Computed values

r2SCAN predicts that rhombohedral RbTcF<sub>6</sub> (No. 166) has a site moments (Tc) of 1.08 μB.
r2SCAN predicts that trigonal K<sub>3</sub>ErSb<sub>2</sub>O<sub>6</sub> (No. 164) has an electrons per atom (filled shells, K 3p) of 6.0, a band centre from the valence band top (filled shells, K 3p) of -12.39 eV, an electrons per atom (filled shells, Er 5d) of 1.3, a band centre from the valence band top (filled shells, Er 5d) of -2.70 eV, an electrons per atom (filled shells, Sb 5s) of 1.3 and a band centre from the valence band top (filled shells, Sb 5s) of -6.38 eV.
r²SCAN+rVV10 shifted to the HSE06 gap gives C28H30O2S2 (P-1) a refractive index at long wavelengths of 1.90, an electronic permittivity of 3.60, a refractive index at 589 nm of 2.03, a birefringence at long wavelengths of 0.543, a birefringence at 589 nm of 0.777 and an onset of direct absorption at 1 per μm of 1.51 eV.
r2SCAN predicts that tetragonal Ba<sub>2</sub>MgGa<sub>4</sub>Ge<sub>3</sub> (No. 115) has an elastic constant (C11) of 69.0 GPa, an elastic constant (C12) of 50.7 GPa, an elastic constant (C13) of 33.8 GPa, an elastic constant (C33) of 72.9 GPa, an elastic constant (C44) of 31.8 GPa and an elastic constant (C66) of 29.6 GPa.
r²SCAN+rVV10 gives C6H8Cl2CuN2 (C2/m) a formation energy of -0.20 eV per atom.
r2SCAN predicts that cubic La<sub>12</sub>Co<sub>6</sub>Ni (No. 204) has a field gradient Vzz (La) of -8.47 ×10²¹ V/m², a field gradient's asymmetry (La) of 0.54, a quadrupole coupling size (La) of 42.2 MHz, a highest NQR line (La) of 8.76 MHz, a field gradient Vzz (Co) of -2.92 ×10²¹ V/m² and a field gradient's asymmetry (Co) of 0.16.
r²SCAN+rVV10 predicts that orthorhombic RbCeAuSe<sub>3</sub> (No. 63) has an energy above hull of 0.0 meV/atom, a cohesive energy of 4.24 eV/atom, a density of 6.47 g/cm³ and a formation energy with spin-orbit coupling of -1.395 eV/atom.
r2SCAN gives monoclinic BaMg<sub>3</sub>Sn<sub>2</sub> (No. 12) a plasma frequency of 1.95 eV, a rms Fermi velocity of 4.32 ×10⁵ m/s, a resistivity times mean free path of 61.3 ×10⁻¹⁶ Ω m², a lowest plasma frequency of 1.60 eV, a highest plasma frequency of 2.47 eV and a resistivity times mean free path along best axis of 44.2 ×10⁻¹⁶ Ω m².
r2SCAN predicts that trigonal Sc<sub>2</sub>Ru<sub>4</sub>Al<sub>3</sub> (No. 164) has a mean Bader basin volume (Sc) of 9.5 Å³, a mean Bader basin volume (Ru) of 22.7 Å³ and a mean Bader basin volume (Al) of 8.6 Å³.
HSE06 gives hexagonal K<sub>2</sub>S<sub>2</sub> (No. 189) a calculated least direct gap of 2.95 eV and a calculated band gap with spin-orbit coupling of 2.55 eV.
r2SCAN gives tetragonal Pt<sub>5</sub>GeSi (No. 123) a volume of 15.3 Å³ per atom.
r2SCAN gives tetragonal V<sub>3</sub>MnAl<sub>2</sub> (No. 99) a states at the Fermi level of 0.37 per eV per atom.
r²SCAN+rVV10 predicts that rhombohedral Rb<sub>3</sub>Au<sub>3</sub>As<sub>2</sub> (No. 166) has a volume of 29.2 Å³ per atom.
r²SCAN+U gives Cs2UCl4F2 (No. 2) a sizes of spin moments (with spin-orbit coupling, U) of 1.50 μB and a net spin moment (with spin-orbit coupling) of 1.89 μB per formula unit.
r2SCAN gives trigonal RaBiPtO<sub>6</sub> (No. 149) a net magnetic moment of 0.00 μB per atom.
r²SCAN+rVV10 gives orthorhombic SrCuMnTe<sub>3</sub> (No. 63) a plasma frequency of 2.20 eV, a rms Fermi velocity of 3.41 ×10⁵ m/s, a resistivity times mean free path of 36.6 ×10⁻¹⁶ Ω m², a lowest plasma frequency of 1.78 eV, a highest plasma frequency of 2.39 eV and a resistivity times mean free path along best axis of 31.1 ×10⁻¹⁶ Ω m².
r2SCAN predicts that V8Fe (I4/mmm) has an interband ε2 (3 eV) of 23 and an interband ε2 (5 eV) of 8.6.
r2SCAN gives Ti6InSb2 (P-62m) a shear modulus of 44.0 GPa, a Young's modulus of 117 GPa, a Poisson ratio of 0.33, a density of 6.28 g/cm³, a hydrostatic bulk modulus of 115 GPa and a universal anisotropy index of 0.29.
r2SCAN gives ε-TiH<sub>2</sub> (No. 139) an absorption of a small sphere in water (400 to 700 nm) of 19 μm²/μm³ and an absorption of a small sphere in water (700 to 1350 nm) of 5.4 μm²/μm³.
r2SCAN gives tetragonal ZrTi<sub>2</sub>Co<sub>2</sub> (No. 139) an elastic constant (C11) of 218 GPa, an elastic constant (C12) of 120 GPa, an elastic constant (C13) of 127 GPa, an elastic constant (C33) of 213 GPa, an elastic constant (C44) of 38.8 GPa and an elastic constant (C66) of 80.1 GPa.
r2SCAN predicts that monoclinic Cs<sub>2</sub>GaH<sub>3</sub>P<sub>4</sub>O<sub>14</sub> (No. 14) has an electrons per atom (filled shells, H 1s) of 0.4, a band centre from the valence band top (filled shells, H 1s) of -7.48 eV, an electrons per atom (filled shells, P 3p) of 1.1, a band centre from the valence band top (filled shells, P 3p) of -5.21 eV, an electrons per atom (filled shells, O 2p) of 5.0 and a band centre from the valence band top (filled shells, O 2p) of -2.68 eV.
r2SCAN predicts that hexagonal Y<sub>5</sub>Ge<sub>3</sub>O (No. 193) has a reflectance (450 nm) of 42 %, a reflectance (550 nm) of 41 %, a reflectance (633 nm) of 39 % and a reflectance (650 nm) of 38 %.
r2SCAN gives trigonal YAgSe<sub>2</sub> (No. 164) an electron density of states mass of 2.4 m_e, an effective density of conduction states at 300 K of 9.3e+19 per cm³, a distance to the next conduction band of 1.42 eV, a hole mass of 0.46 m_e, a hole density of states mass of 0.87 m_e and an effective density of valence states at 300 K of 2e+19 per cm³.
r²SCAN+rVV10 predicts that trigonal Cr<sub>2</sub>PSe<sub>6</sub> (No. 162) has a shear modulus of 15.0 GPa, a Young's modulus of 40.4 GPa, a Poisson ratio of 0.35, a density of 5.38 g/cm³, a hydrostatic bulk modulus of 37.4 GPa and a universal anisotropy index of 4.7.